compound	case	functional	remark	+2/0 CTL referenced to the 4H-SiC VBM [eV]	+2/0 transition level below the CBM of 4H-SiC [eV]	(+2/0) charge transition level above the VBM of amorphous SiO2 [eV]	E_C − E_t (+2/0, a-SiO2) [eV]
Si on C's site near the interface of SiO2 on the polar faces of 4H-SiC (model 3)	0.7 Å into the 4H-SiC from interface 1, the Si face, (0001), of 4H-SiC against SiO2, at a site bonded to 4 Si	HSE06	one site in one model; this method missed its lab check	0.04	3.09	2.56	4.91